* Si(111) with one H on each top Si atom, etch step (*Si)2SiF2 + H2O(g) → (*Si)SiF2(OH) + *SiH (H2O breaking the Si-Si back bond; once the site has reacted with 1 HF), 1.15 nm² surface cell: transition-state theory on RPBE//r2SCAN+rVV10 (remark: r2SCAN+rVV10 missed its lab check on barriers) log10 of the gas-surface reaction rate per open site in s⁻¹ at 1 Torr and 25 °C, gas phase as the initial state -21.4, log10 of the gas-surface reaction rate per open site in s⁻¹ at 1 Torr and 250 °C, gas phase as the initial state -11.3, log10 of the gas-surface reaction rate per open site in s⁻¹ at 1 Torr and 600 °C, gas phase as the initial state -5.7